r2SCAN meta-GGA gives a LuPt2Si(101) slab in Pnma, no. 62 a work function of 3.4 eV. r2SCAN meta-GGA predicts that a CaPtSi(502) slab in P213, no. 198 has a work function of 3.8 eV.